DFT results

r²SCAN predicts that ZrTa₄Nb [P3̄m1, no. 164] has a mean atoms-in-molecules (AIM) charge on Zr of 0.89 e, a mean atoms-in-molecules (AIM) charge on Ta of -0.23 e and a mean atoms-in-molecules (AIM) charge on Nb of 0.04 e.
r²SCAN predicts that PtGa₂Al₈ [C2/m, no. 12] has a calculated SOC-corrected band gap of 0.00 eV.
r2SCAN+rVV10 gives Ba₆AsTe₂Br₃ [C2/m, no. 12] a Ba 5d contribution to N(E_F) in states per eV per Ba atom of 0.64, an As 4s contribution to N(E_F) in states per eV per As atom of 0.002, an As 4p contribution to N(E_F) in states per eV per As atom of 0.047, a Te 5s contribution to N(E_F) in states per eV per Te atom of 0.002, a Te 5p contribution to N(E_F) in states per eV per Te atom of 0.032 and a Br 4p contribution to N(E_F) in states per eV per Br atom of 0.027.
r2SCAN+U predicts that MnAs₂O₇ [P2₁, no. 4] has a number of electrons in occupied 2p states per O atom of 4.9 and a barycentre of the filled part of the O 2p band referenced to the valence band edge E_v of -2.46 eV.
r²SCAN gives HfCrCo₄ [F4̄3m, no. 216] a shortest Co–Co bond length of 2.39 Å, a minimum chromium–cobalt bond distance d_min of 2.81 Å and a minimum hafnium–cobalt bond distance d_min of 2.81 Å.
r2SCAN+rVV10 predicts that Li₅CeTe₄ [Immm, no. 71] has a minimum lithium–tellurium bond distance d_min of 2.77 Å and a minimum cerium–tellurium bond distance d_min of 3.15 Å.
r²SCAN gives La₃Al₂ [P4/mbm, no. 127] a spectral width of the hyperbolic regime of 0.00 eV and an average interband ε₂ between 800 and 2500 nm of 46.
r2SCAN+U predicts that CsCuRu2O8 [R-3] has a number of electrons in occupied 5p states per Cs atom of 6.0, a mean energy of the filled cesium 5p states measured from the Fermi level of -7.97 eV, a number of electrons in occupied 3d states per Cu atom of 9.3, a mean energy of the filled copper 3d states measured from the Fermi level of -3.15 eV, a number of electrons in occupied 4d states per Ru atom of 5.3 and a mean energy of the filled ruthenium 4d states measured from the Fermi level of -6.52 eV.
r²SCAN gives CuAgGa [P4/nmm, no. 129] a shortest Cu–Cu bond length of 2.51 Å, a minimum copper–gallium bond distance d_min of 2.54 Å and a minimum silver–gallium bond distance d_min of 2.80 Å.
r²SCAN gives Sc₅Ga₂As₂ [Cmce, no. 64] a mean atomic volume of 20.0 Å³/atom.
r2SCAN+U predicts that Ni₂Sc₂O₇ [Fd3̄m, no. 227] has a mean atoms-in-molecules (AIM) charge on Ni of 1.58 e, a mean atoms-in-molecules (AIM) charge on Sc of 2.13 e and a mean atoms-in-molecules (AIM) charge on O of -1.06 e.
r2SCAN+rVV10 predicts that RbPu₂Br₆ [P3̄1m, no. 162] has a mean atomic volume of 39.2 Å³/atom.
r²SCAN gives Y₂FeCoGe₂C [Cm, no. 8] an elastic constant C11 of 212 GPa, an elastic constant C12 of 48.3 GPa, an elastic constant C13 of 42.7 GPa, an elastic constant C22 of 214 GPa, an elastic constant C23 of 98.5 GPa and an elastic constant C33 of 179 GPa.
r²SCAN gives LaNi [Cmcm, no. 63] an elastic constant C44 of 23.5 GPa, an elastic constant C55 of 11.5 GPa and an elastic constant C66 of 12.8 GPa.
r²SCAN gives SrTiNiAs2 [I-4m2] a mean atomic volume of 20.3 Å³/atom.
r²SCAN predicts that Y₂NiAuGa₄ [Amm2, no. 38] has a mean atomic volume of 18.0 Å³/atom.